MoO(PhEt) adsorbed on Mo(110), PhEt: ethylbenzene by rev-vdW-DF2 => shortest bond from adsorbate Mo to surface Mo 2.43 Å, shortest bond from adsorbate C to surface Mo 2.16 Å, shortest bond from adsorbate O to surface Mo 2.10 Å, longest C-C bond length within the adsorbate 1.53 Å, Mo-C bond length within the adsorbate 2.40 Å, Mo-H bond length within the adsorbate 2.03 Å